orthorhombic MnFe₃Pt₂Pd₂ (space group Pmmm, #47) was studied in GGA-PBEsol, where its net magnetic moment equals 1.69 μB/atom.
tetragonal MnAl₂Te₄ (space group I4̄2m, #121) ([001], [100] shear strain component = +1.8%) was studied in HSEsol, where its net magnetic moment equals 0.00 μB/atom.